Task: estimate the DFT (r2SCAN) result for SnPbGe2Si8 (No. 1) (biaxial ε_∥ = +1.2%, (010) plane).
Answer: lowest optical-branch frequency at the BZ center (negative for an imaginary mode) 62.61 1/cm

Task: estimate the DFT (PBEsol) result for TaV3C4 (No. 221).
Answer: lowest optical-branch frequency at the BZ center (negative for an imaginary mode) 192.1 1/cm